* monoclinic CsI8Rb2Th (space group P2/m): r2SCAN+rVV10 calculated band gap with spin-orbit coupling 0.00 eV
* tetragonal CoPt9Zr2 (space group P4/mmm): DFT-r2SCAN calculated band gap with spin-orbit coupling 0.00 eV
* hexagonal In3Pt2Y3Zn (space group P-62m): DFT-r2SCAN calculated band gap with spin-orbit coupling 0.00 eV
* CePuIr2P2 (space group P-3m1): DFT-r2SCAN calculated band gap with spin-orbit coupling 0.00 eV
* Sn4Sb3 (space group R-3m): r2SCAN+rVV10 calculated band gap with spin-orbit coupling 0.00 eV
* tetragonal BiIn2Y (space group P4/mmm): r2SCAN+rVV10 calculated band gap with spin-orbit coupling 0.00 eV
* cubic CuRhScSn (space group F-43m): DFT-r2SCAN calculated band gap with spin-orbit coupling 0.00 eV
* Pt6GaSb (space group P4/mmm): DFT-HSE06 calculated band gap with spin-orbit coupling 0.00 eV
* triclinic Ga2NiTe4 (space group P1): r2SCAN+rVV10 calculated band gap with spin-orbit coupling 0.00 eV
* hexagonal Bi2Sr6Zn (space group P-62m): r2SCAN+rVV10 calculated band gap with spin-orbit coupling 0.00 eV
* monoclinic MnV4W (space group P2/m): DFT-r2SCAN calculated band gap with spin-orbit coupling 0.00 eV
* orthorhombic Cu4Hf3Si4 (space group Immm): DFT-r2SCAN calculated band gap with spin-orbit coupling 0.00 eV